1. K2OsO2Br3Cl [Fmm2]: MS0 (remark: doubtful) harmonic average of the effective mass of holes over crystal directions 2.244 m0
2. magnesium boron nitride [P4/mmm]: r2SCAN (remark: without LO-TO splitting) ω_max(Γ) 1777 1/cm
3. GaGeV4 [P4/mmm], (001) in-plane biaxial strain of +1%: PBEsol electronic DOS in a window of about ±0.2 eV centered on the Fermi energy 0.797 states/eV per atom, ΔE vs. the undeformed cell 2.894 meV/atom, mean in-plane stress σ∥ (positive = tensile) 3.274 GPa
4. InGa2AlAs4 [Amm2], -1% uniaxial strain along [100]: r2SCAN ΔE vs. the undeformed cell 0.818 meV/atom, axial stress under uniaxial loading (tensile positive) -1.091 GPa
5. Cu5In [P-62m]: MACE-MPA-0 (machine-learned potential) volume 13.6 Å³/atom
6. AlHfNi6 [P-6m2]: HSE06 bulk modulus K 191 GPa
7. AlSnY [P-6m2], fixed LaAlSn cell: PET-OMat-S (machine-learned potential) lowest optical phonon frequency at Γ (imaginary shown as negative) -60.18 1/cm
8. Ba3S2Se4Sr3 [Cm]: LDA (remark: doubtful) conduction-band effective mass 0.39 m0
9. AlOY3 [Pm-3m]: HSE06 electronic DOS in a window of about ±0.2 eV centered on the Fermi energy 0.510 states/eV per atom, shear modulus (VRH average) 53.42 GPa, VRH Young's modulus 133.3 GPa, elastic stiffness c11 156.1 GPa, elastic stiffness c12 54.36 GPa, elastic stiffness c44 55.20 GPa
10. BaZn3Si [R3m], on the lattice of BaAu3Si: PBEsol calculated VBM–CBM gap 0.00 eV
11. K2O4RbRe [I-4]: WC volume 19.3 Å³/atom
12. Fr2KIBr2 [C2/m]: r2SCAN mean bond length at the I site for 6-fold coordination 3.703 Å, mean bond length at the Br site for 6-fold coordination 3.665 Å
13. Cd4SSeTe2 [P3m1]: r2SCAN harmonic average of the effective mass of holes over crystal directions 0.266 m0
14. K2GaH5 [P4/mmm]: HISS ΘD (elastic) 358.0 K
15. AlSbSeSi [P3m1]: r2SCAN+D4 harmonic average of the effective mass of holes over crystal directions 0.395 m0
16. AlAs2Y [P3m1]: MACE-MPA-0 (machine-learned potential) volume 28.5 Å³/atom
17. PtS [P42/mmc], +1.5% shear strain between [001] and [100]: GFN1-xTB (tight binding) (remark: doubtful: it relaxed to a cell whose proportions differ from the given one's by over 8%) calculated VBM–CBM gap 0.00 eV; vs expt.: unstrained PtS (P42/mmc): optical gap 0.8 eV (300 K, direct)
18. MnTe5 [P2/m]: r2SCAN calculated VBM–CBM gap 0.00 eV
19. BiLi2Te4Y [P2/m]: PBEsol harmonic average of the effective mass of holes over crystal directions 0.257 m0, shear modulus (VRH average) 20.78 GPa, VRH Young's modulus 52.01 GPa, Poisson's ratio (Voigt–Reuss–Hill average) 0.251, longitudinal acoustic velocity (polycrystalline average) 3.208 km/s
20. GaGe3Ti2 [Amm2], (001) in-plane biaxial strain of +1.6%: PBEsol (remark: without LO-TO splitting) ω_max(Γ) 283 1/cm
21. CaFeOS [Cmc2_1]: r2SCAN ρ_calc 3.514 g/cm³, mean nearest-neighbour distance 2.080 Å, a-axis length 3.751 Å, b-axis lattice constant 6.505 Å, c lattice constant 11.15 Å, mean distance between the Fe site and its first-shell neighbors 1.860 Å
22. Au2RhZn4 [I4/mmm]: r2SCAN electronic DOS in a window of about ±0.2 eV centered on the Fermi energy 0.285 states/eV per atom
23. Nb5S6Ta [P-31m], under biaxial strain of +3% in the (0001) plane, other dimensions fixed: HSE06 (remark: without LO-TO splitting) ω_max(Γ) 359 1/cm
24. GeMgSe4Zn [I-4]: r2SCAN harmonic average of the effective mass of holes over crystal directions 0.434 m0, shear modulus (VRH average) 21.73 GPa, VRH Young's modulus 54.85 GPa, elastic stiffness c11 57.05 GPa, elastic stiffness c12 30.85 GPa, elastic stiffness c13 29.10 GPa
25. Ca3GaHg2 [P4/mmm]: r2SCAN volume 25.8 Å³/atom
26. krypton [P6_3/mmc], under 3 GPa pressure: LDA (remark: without LO-TO splitting) ω_max(Γ) 115 1/cm
27. Al2In2PSb3 [Pmm2]: r2SCAN (remark: doubtful: two programs disagree under PBEsol) conduction-band effective mass 0.15 m0
28. BaBr6CsSb [P312]: PET-OMAD-S (machine-learned potential) (remark: without LO-TO splitting) ω_max(Γ) 158 1/cm
29. thionyl dichloride [P2_1/m], under 4 GPa pressure: r2SCAN+D3(BJ) volume 19.4 Å³/atom
30. ZrTiPt2Si2 [P-4m2]: MS1 harmonic average of the effective mass of holes over crystal directions 0.593 m0
31. CdGeO4SnZn [Pm]: optB88-vdW ΔEf -1.36 eV/atom
32. MgYAg2Si2 [P-3m1]: PBEsol ρλ figure of merit for basal-plane transport 17.56 10⁻¹⁶ Ω m², c-axis resistivity–mean free path product 11.64 10⁻¹⁶ Ω m², Poisson's ratio (Voigt–Reuss–Hill average) 0.284, longitudinal acoustic velocity (polycrystalline average) 5.131 km/s, speed of sound (shear waves, polycrystal) 2.817 km/s, ΘD (elastic) 355.5 K